First-principles data

Formula  Space group  System  Theory  Result
LaRh2P2  I4/mmm  -  DFT-PBEsol  DOS near EF (about ±0.2 eV) 0.407 states/eV per atom; Hill-averaged shear modulus GH 79.57 GPa; E_VRH 206.8 GPa; second-order elastic constant C11 264.3 GPa; second-order elastic constant C12 116.0 GPa; second-order elastic constant C13 125.6 GPa
BaCaSn  Pnma  (001) surface, 4.8 Å film  hybrid DFT (HSE06)  ionization potential (IP) 2.3 eV